DFT results

compound & symmetry & functional & onset of direct absorption at 1 per μm [eV] & calculated onset above band gap [eV] & onset of direct absorption at 10 per μm [eV] & direct absorption at 589 nm [per μm] & efficiency of an ideal solar cell 0.5 μm thick by direct absorption [%] \\
\hline
HgTcO$_{4}$F & C2/m & r2SCAN+rVV10 shifted to the HSE06 gap & 3.99 & 0.25 & 4.32 & 0.00 & 0.0 \\
C$_{11}$H$_{9}$FN$_{2}$O$_{3}$ & P-1 & r2SCAN+rVV10 shifted to the HSE06 gap & 4.42 & 0.00 & 4.43 & 0.00 & 0.0 \\
C$_{12}$H$_{12}$BIN$_{8}$Pb & P-1 & r2SCAN shifted to the HSE06 gap+SOC & 4.10 & 0.05 & 4.32 & 0.00 & 0.0 \\
Ra$_{3}$ZnNb$_{2}$O$_{9}$ (radium zinc niobium oxide) & P-3m1 & r2SCAN shifted to the HSE06 gap & 4.52 & 0.17 & 4.68 & 0.00 & 0.0 \\